DFT results

Sr₃Pt₃Zn [#63] by r2SCAN+rVV10 => energy of formation -0.83 eV/atom
Mn₃CoSi₄(31̄2̄1) slab [#146] by r2SCAN meta-GGA => surface energy 1.81 J/m2
VFe(100) slab [#227] by r2SCAN meta-GGA => work function 4.21 eV
Mg₂Hg₂TeSe₃ [#5] by HSEsol => volume 28.5 Å³/atom
Zr2BeAs [P21/m] by r2SCAN meta-GGA => bulk modulus 139 GPa
Li2CaSiO4 [I-42m] by HSE06 hybrid DFT => calculated least direct gap 7.72 eV
SrFeSbO₅ [#2] by r2SCAN+U => largest atomic moment 3.77 μB, magnetisation 0.00 T, lead of parallel spins over the best other order -17 meV per magnetic atom
Y2PdSb2 [P63mc] by r2SCAN meta-GGA => energy of formation -1.26 eV/atom